Calculated properties

When a neutral Si vacancy (site 1 of 5) in SnSi3 [P-4m2] (24-atom cell, Sn-rich) is calculated with HSE06 (remark: doubtful: it includes the strain energy of another functional's geometry), the formation energy is 2.86 eV.

When a neutral Ca interstitial (Ca_i) in Ca6MgGa [I4/mmm] (32-site supercell, all Δμ = 0 relative to the elemental phases) is calculated with MACE-MPA-0 (machine-learned potential) (remark: doubtful: a label or description may not fit the structure that was computed), the formation energy is 0.88 eV.

We ran r²SCAN+SOC on a neutral H interstitial in Nb14RuPt [Cmmm] (32-atom cell, from the pure elements) (remark: doubtful: it includes the strain energy of another functional's geometry) and found that its formation energy is -0.40 eV.

We ran PBEsol on a neutral vacancy on the Ba sublattice (V_Ba) (site 2 of 2) in Ba3MgFe2O9 [P-3m1] (30-site supercell, all Δμ = 0 relative to the elemental phases) and found that its formation energy is 9.02 eV.

We ran rev-vdW-DF2 on neutral antisite Pt on the Mg sublattice (Pt_Mg) in MgTiPtPd [F-43m] (32-site supercell, all Δμ = 0 relative to the elemental phases) (remark: doubtful: it includes the strain energy of another functional's geometry) and found that its formation energy is 0.32 eV.

When a neutral S-on-N antisite (site 2 of 3) in VS2N3Br2 [P-1] (32-atom cell, from the pure elements) is calculated with r²SCAN+D3(BJ), the formation energy is -0.04 eV.

When neutral antisite Cu on the S sublattice (Cu_S) in LaCu2Bi2S2O4 [I4/mmm] (33-site supercell, all Δμ = 0 relative to the elemental phases) is calculated with r²SCAN+D3(BJ)-ATM, the formation energy is 2.62 eV.

When neutral antisite In on the Pt sublattice (In_Pt) in Sc4PtIn3 [P4/mmm] (32-site supercell, all Δμ = 0 relative to the elemental phases) is calculated with PET-OMat-S (machine-learned potential), the formation energy is 2.05 eV.